DFT results

At the DFT (r2SCAN) level, Pca2₁ HfO2 with 18.8% Er on cation sites, compensated by vacancies on 4.69% of O sites (stress-free, one quasi-random Hf26Er6O61 cell) (remark: not checked against measurements; the polar phase is strongly distorted) shows a VRH bulk modulus of 208 GPa and a Hill-averaged shear modulus of 90 GPa.

At the hybrid DFT (HSE06) level, Li and Hf co-doped wurtzite AlN (4.17% and 8.33% of cation sites, respectively) (stress-free, one quasi-random Al42Hf4Li2N48 cell) (remark: the same calculation in r2SCAN+rVV10 missed its lab check) shows an electromechanical coupling coefficient k_t² of 10.8 %.

At the ωB97M-V without VV10//ωB97X-D3(BJ) level, gaseous H2 (name: hydrogen) shows a net dipole moment of 0.00 D.

According to LAK on r2SCAN geometries, a Zn atom (bonded to 5 O; 3.33 Å from the defect) at interstitial H (charge -1; as H on metal; nearest metals In at 1.9 Å, In at 1.9 Å, In at 2.5 Å, In at 2.8 Å and Zn at 3.3 Å) in amorphous multicomponent oxide with In, Ga and Zn cations in a mole ratio of 5:1:3 (remark: such values missed their lab check; a learned potential made the glass; usually not the lowest form at this charge) has a QCC C_Q for Zn-67 of -23.6 MHz.

According to B2GP-PLYP-D3(BJ)//ωB97X-D3(BJ), gas-phase negative ion formation via e⁻ + CHF2CHF → C2HF3⁻ + H (parent molecule: 1,2,2-trifluoroethyl radical) (remark: not checked against measurements) has a reaction threshold energy from thermochemistry at 0 K of 2.47 eV.

At the DFT (r2SCAN) level, an In atom (neighbours O at 2.05, 2.13, 2.17, 2.17 and 2.33 Å; nearest metal Ga at 2.99 Å; 4.63 Å from the defect) at an O vacancy holding one H (charge 0; as H on metal; the missing O was bonded to 3 In and 1 Ga; nearest metals Ga at 1.8 Å, In at 2.4 Å, In at 2.5 Å, In at 2.6 Å and Ga at 3.4 Å) in amorphous In-Ga-Zn oxide (In:Ga:Zn = 2:1:2) (remark: not checked against measurements; a learned potential made the glass; it may ionize in a larger cell; this method's Ga and In couplings were 30 to 70% too small in two measured radicals; the isotropic part lacks core polarization; this form is never the stable one in HSE06) shows a ¹¹⁵In hyperfine tensor average (Axx + Ayy + Azz)/3 of 190 MHz, a principal hyperfine parameter Aii of ¹¹⁵In (smallest in magnitude) of 189 MHz, an A_mid(¹¹⁵In) (hyperfine principal value of intermediate magnitude) of 190 MHz and an A_max(¹¹⁵In) (hyperfine principal value of largest magnitude) of 192 MHz.

According to DFT-LDA, Pca2₁ Hf0.5Zr0.5O2 with 3.12% Ca on cation sites, compensated by vacancies on 1.56% of O sites (clamped to the polar phase's (111) plane at +1% biaxial strain, in its own lowest orientation, one quasi-random Zr16Hf15CaO63 cell) (remark: not checked against measurements) has a min(apc, bpc, cpc) of 5.026 Å, a second-longest pseudocubic lattice parameter of 5.049 Å and a long-axis lattice parameter of the pseudocubic cell of 5.218 Å.

According to transition-state theory on HSE06-D3(BJ)//r2SCAN+rVV10 with a ωB97M-V cluster correction, the etch step (*Si)SiBr3 + HBr(g) → *SiH + SiBr4(g) (HBr breaking the last Si-Si back bond; once the site has reacted with 2 HBr) on (100) silicon with a 2×1 dimer reconstruction and every dimer atom singly H-terminated (1.18 nm² cell) (remark: r2SCAN+rVV10 missed its lab check on barriers; a lower path may exist) has a log₁₀ of the barrier-crossing rate (s⁻¹ per free site) from the gas phase at 25 °C and 1 Torr of -29.3, a log₁₀ of the barrier-crossing rate (s⁻¹ per free site) from the gas phase at 250 °C and 1 Torr of -15.5, a log₁₀ of the barrier-crossing rate (s⁻¹ per free site) from the gas phase at 600 °C and 1 Torr of -8.0, a log10 k (k in s⁻¹, reaction from the adsorbed state, 25 °C) of -23.6 and a log10 k (k in s⁻¹, reaction from the adsorbed state, 250 °C) of -8.5.

According to ωB97M-V//r2SCAN+rVV10, the reaction Ru(tmm)(CO)3 → Ru(tmm)(CO)2* + CO (Ru(tmm)(CO)3 = tricarbonyl(trimethylenemethane)ruthenium) at a full inhibitor layer of aniline (bound by aniline + OH* → C6H6N* + H2O; 2.3 per nm²), less one molecule per cell, on hydroxylated m-ZrO2(-111) surface (4.5 bridging OH/nm²) (1.33 nm² cell) (remark: not checked against measurements; an unconfirmed saddle) has an ETS − E(separated reactants) of 0.71 eV, an activation barrier from the adsorbed state of 1.78 eV and a shift of the transition-state energy by the inhibitor, inhibited less uninhibited surface, each at its best site of 0.03 eV.

At the TASK on r2SCAN geometries level, GaAs (F-43m) with N on 6.25% of the As sites (1.4×10²¹ cm⁻³) (periodic array of neutral dopants, at the undoped r2SCAN lattice, no spin-orbit coupling) (remark: not checked against measurements) shows a root-mean-square matrix element for electron scattering by dopants, multiplied by the cell volume, at wavevector transfer 1.11 Å⁻¹ and 0.41 eV from the band edge of 120 eV Å³.

According to DFT (r2SCAN), an O atom (bonded to 1 In and 2 Ga; 3.44 Å from the defect) at an O vacancy (charge 0; the missing O was bonded to 2 In, 1 Ga and 1 Zn; nearest metals Zn at 1.5 Å, Ga at 1.6 Å, In at 2.3 Å, In at 2.6 Å and Zn at 3.8 Å) in InGaZnO4 in a low-density amorphous state at 5.53 g/cm³ (remark: such values missed their lab check; a learned potential made the glass) has a nuclear quadrupole coupling constant C_Q of ¹⁷O of 4.24 MHz and an EFG asymmetry parameter η of 0.45.

At the B2GP-PLYP-D3(BJ)//ωB97X-D3(BJ) level, the gas-phase dissociation WOF4(NHMe2) → WOF3(NHMe2) + F (remark: not checked against measurements) shows a BDE(0 K) of 5.02 eV.

According to HSE06 + Boltzmann transport with a constant mean free path, ZrAu3 (Pmmn) (r2SCAN structure, axes a < c < b) (remark: the same calculation in r2SCAN missed its lab check; the mean Hall coefficient's sign depends on the scattering that is assumed; so anisotropic that a polycrystal's value can lie far from the mean) has an ordinary Hall coefficient R0 at 295 K in a weak field parallel to a (negative for electron-like carriers) of -0.351 ×10⁻¹⁰ m³/C, a low-field Hall coefficient R0 for H ∥ b at T = 295 K of 0.646 ×10⁻¹⁰ m³/C, a normal Hall coefficient at 295 K in a weak magnetic field parallel to c (negative for n-type conduction) of 0.668 ×10⁻¹⁰ m³/C and a direction-averaged initial slope dρ_H/dB of the ordinary Hall resistivity at 295 K (negative if electron-like) of 0.321 ×10⁻¹⁰ m³/C.

According to LC-ωPBE-D3(BJ)/SMD//B3LYP-D4, the reaction of SiF(NH2)2(NHSiH3) with H2O in water to give SiH3(NH2) and SiF(OH)(NH2)2 (undissociated molecules at 1 mol/L in pure water, no explicit solvent) (remark: checked against only a few measurements) has a free-energy change ΔG from reactants to products at 25 °C of -35.8 kJ/mol.

At the r2SCAN+rVV10 level, Ru_3 cluster on the clean RuO2(110) surface (lowest form found, unreacted with the surface) (remark: this method missed its lab check; rests on an intact structure that is metastable against reacting with the surface; the slab's magnetism may be an artefact) shows an Eb/n relative to isolated adatoms (positive = attractive) of 1.07 eV, a single-atom removal energy, referenced to an isolated adatom on the surface of 1.68 eV, an energy per atom relative to the bulk metal of 2.02 eV and an Eb = (E_slab + n E_atom − E_cluster/slab)/n of 4.65 eV.

At the ωB97M-V//ωB97X-D3(BJ) level, the gas-phase DEA channel CoF(CO)3 + e⁻ → CoF(CO)2⁻ + CO (remark: not checked against measurements; a ground state's spin is unsure; spin-contaminated) shows a reaction threshold energy from thermochemistry at 0 K of -0.62 eV.